At the DFT-PBEsol level, Zn3CdSTe3 (R3m) shows a formation energy referenced to the P-43m phases of Cd$_{4}$STe$_{3}$ and Zn$_{4}$STe$_{3}$ of 9.89 meV/atom.